| compound | symmetry | system | method | remark | result |
|---|---|---|---|---|---|
| monoclinic SnPtO4 | No. 12 | freestanding sheet, 2-layer | HSE06+D3 | - | average distance from each atom to its closest neighbor 2.026 Å; thickness t measured between outermost atomic centres 6.304 Å; average layer-to-layer distance 4.373 Å |
| orthorhombic MnFe3Co(010) | No. 44 | 7.0 Å thick | GGA-PBEsol | doubtful | average distance from each atom to its closest neighbor 2.391 Å; height difference between the highest and lowest nuclei in the film 5.411 Å; shortest nearest-neighbor distance 2.353 Å |